crystal, space group, system, theory, frequency ω at which the normalized cumulative κ_L of 100 nm grains reaches 50% [cm^-1], frequency ω at which the normalized cumulative κ_L of 100 nm grains reaches 90% [cm^-1]
orthorhombic RbIn(SeO3)2, Pnma, at 300 K, DFT-r2SCAN, 44, 160